First-principles data

gaseous HfCl2(NMe2), name: dichloro(dimethylamido)hafnium by ωB97M-V//ωB97X-D3(BJ) → change in cation energy upon geometry optimization from the neutral structure -0.19 eV, ΔE_relax (anion, neutral geometry → anion geometry) -0.06 eV
gaseous SbFCl⁻, singlet, anion of: chlorofluoroantimony by ωB97M-V//ωB97X-D3(BJ) (remark: a ground state's spin is unsure) → singlet–triplet electronic energy gap (E_T − E_S) 0.14 eV
amorphous indium gallium zinc oxide with an atomic ratio of In:Ga:Zn = 1:1:4, nearest metal to an H on metal at interstitial H (charge -1) by HSE06 on r2SCAN geometries (remark: such values missed their lab check; a learned potential made the glass; some sites include a lasting rearrangement of the glass; most sites probably have a lower form) → average magnitude of C_Q(⁶⁷Zn) over 10 such Zn sites 21.4 MHz, minimum magnitude of the ⁶⁷Zn quadrupolar coupling constant C_Q over 10 sites where that atom is Zn 9.5 MHz, unsigned ⁶⁷Zn QCC (C_Q), max. over 10 Zn sites 36.7 MHz, 1σ variation over 10 Zn sites in the unsigned ⁶⁷Zn NMR quadrupolar coupling C_Q 8.7 MHz, mean abs(C_Q) of ⁷¹Ga for 4 sites with Ga as that atom 24.4 MHz, ⁷¹Ga nuclear quadrupole coupling constant C_Q (smallest absolute value, 4 sites with Ga in that position) 20.9 MHz
antiperovskite La3AlN (space group No. 221), r2SCAN-optimized geometry by LAK (remark: without dispersion, so weakly bound layers or chains may lie too far apart) → resistivity–mean free path product, constant-λ approximation 25.2 ×10⁻¹⁶ Ω m²
zinc-blende gallium antimonide, B_i, using elemental reference phases for the atomic chemical potentials by HSE06 hybrid DFT (remark: an unsure finite-size correction; a lower state may be missing; not checked against measurements) → formation energy in the -1 charge state with the Fermi level at the valence band maximum 4.50 eV
2H-WS2 (space group P63/mmc), Sb on S's site, with the pure elements as reservoirs by HSE06 hybrid DFT (remark: not checked against measurements) → ΔH_f (E_F = E_VBM + E_g/2) 2.27 eV, lowest-formation-energy charge state at midgap -1 e, formation energy in the 0 charge state with the Fermi level at the valence band maximum 2.97 eV, formation energy in the -1 charge state with the Fermi level at the valence band maximum 3.06 eV
amorphous carbon-doped silicon oxide (SiCOH) with a methyl/Si molar ratio of two thirds (represented by Si27C18O45H54), one Ar atom, diffusion bottleneck in a single cell, its center 1.77 Å from the closest atom of the guest-free glass, closest contact d(Ar–H) = 2.46 Å by PBE0-D3(BJ) on r2SCAN+rVV10 geometries (remark: not checked against measurements; the glass is a bond-switching model; what the saddle joins is unconfirmed; the top is approximate, as no saddle converged) → energy barrier for permeation from the gas phase to the highest saddle point on the most favourable path through the glass 0.19 eV, energy barrier for diffusion along the easiest path through the glass (highest point minus lowest-energy site) 0.37 eV
formation of PtHCl2I(CO)2 from PtCl2(CO)2 and HI by gas-phase oxidative addition by transition-state theory with Eckart tunneling on PW6B95-D3(BJ)//ωB97X-D3(BJ) (remark: the same calculation in ωB97M-V missed its lab check on rates; may be far slower at low pressure) → log10 of the high-pressure-limit rate constant (cm³ molecule⁻¹ s⁻¹) at 100 °C -29.7, log10 of the high-pressure-limit rate constant (cm³ molecule⁻¹ s⁻¹) at 200 °C -26.2, log10 of the high-pressure-limit rate constant (cm³ molecule⁻¹ s⁻¹) at 300 °C -23.9, log10 of the high-pressure-limit rate constant (cm³ molecule⁻¹ s⁻¹) at 400 °C -22.3
gas-phase dissociative ionization e⁻ + AlMe2(vinyl) → AlMe(vinyl)⁺ + CH3 + 2 e⁻ by ωB97M-V//ωB97X-D3(BJ) (remark: not checked against measurements) → thermochemical threshold at 0 K 9.72 eV
a-SiO2 with an OH site density of 4.1 sites/nm², reaction O-[C3H9Si]* + MoO2Cl2 → O-MoOCl2(O[C3H9Si])* at a full inhibitor layer of hexamethyldisilazane (bound by SiMe3(NHSiMe3) + H* → SiC3H9* + SiC3H11N; 2.8 per nm²), 1.45 nm² surface unit cell, gas-phase pressure of 10 Pa by transition-state theory on ωB97M-V//r2SCAN+rVV10 (remark: not checked against measurements; one patch of a glass that a learned potential made; the slab has a lower form; with estimated vibrations) → log10 of the rate constant from the adsorbed state in s⁻¹ at 400 °C 0.9
CH3O adsorbed on Ni/Si-terminated NiSi(111), in-plane cell area 1.16 nm² by RPBE//rev-vdW-DF2 (remark: not checked against measurements) → ΔE_f per adsorbate at θ = 0.9 nm⁻² (ref. CH4(g), H2O(g), H2(g)) 0.23 eV, ΔE_f per adsorbate at θ = 2.6 nm⁻² (ref. CH4(g), H2O(g), H2(g)) 0.24 eV, ΔE_f per adsorbate at θ = 4.3 nm⁻² (ref. CH4(g), H2O(g), H2(g)) 0.50 eV, ΔE_f per adsorbate at θ = 5.2 nm⁻² (ref. CH4(g), H2O(g), H2(g)) 0.54 eV, ΔE_f per adsorbate at θ = 7.8 nm⁻² (ref. CH4(g), H2O(g), H2(g)) 0.87 eV
bare tungsten(110), tetrakis(dimethylamido)molybdenum adsorbed on a full inhibitor layer of (dimethylamino)trimethylsilane (bound by SiMe3(NMe2) → SiC5H14N* + ½ H2; 2.0 per nm²), less one molecule per cell,, A = 1.48 nm² per cell by rev-vdW-DF2//r2SCAN+rVV10 (remark: not checked against measurements) → adsorption energy for molecular (undissociated) adsorption, negative if favourable -2.59 eV
third intermediate in the aqueous cleavage of the Si-O bond of SiF3-OPO(OH)2 (a cluster model of phosphosilicate glass) by HF2⁻, 3 further explicit waters, etchant at 1 mol/L, associative path; at this point: adduct by ωB97M-V/SMD//B3LYP-D4 → Wiberg bond index of the Si–O bond to the leaving group 0.51, intrinsic atomic orbital partial charge on the central silicon atom 1.98 e, leaving-oxygen IAO charge -0.98 e
charge-compensated La/Si co-doped polar orthorhombic Hf0.5Zr0.5O2 (Pca2_1) with La on 6.25% and Si on 3.12% of cation sites and vacancies on 1.56% of O sites, stress-free, single Zr15Hf14La2SiO63 special quasirandom structure, lowest-barrier path found without constraints for polarization reversal in 32 formula units by HSE06 on r2SCAN+rVV10 geometries (remark: not checked against measurements) → ferroelectric switching energy barrier 14.6 meV per formula unit
one added water molecule (whole or as two hydroxyls) in amorphous In-Zn oxide (In:Zn = 1:2), at a site beside a void where it rests at charge 0 as two hydroxyls, with O bonded to Zn at 2.07 Å, Zn at 2.09 Å, In at 2.19 Å, and O bonded to Zn at 2.17 Å, In at 2.20 Å, Zn at 2.21 Å, Fermi level at the conduction band minimum, against water vapour by HSE06 hybrid DFT (remark: a learned potential made the glass; not checked against measurements, and a related check on crystals missed; without dispersion; one site in one model) → defect formation energy E^f[X^q] for q = 0 -0.74 eV
clean (0001) surface of ruthenium, C atom (in C5H7CuO2; bonded to 3 H and C; C-C 1.51 Å) of the adsorbed product of the step Cu(acac)2 → Cu(acac)* + acac*, 0.99 nm⁻² coverage by PBEsol ΔSCF on r2SCAN+rVV10 geometries (remark: not checked against measurements; the product may have lower forms) → C 1s CLS relative to C coordinated to 4 H in an isolated CH4 molecule, with the pre-adsorption surface work function added -0.89 eV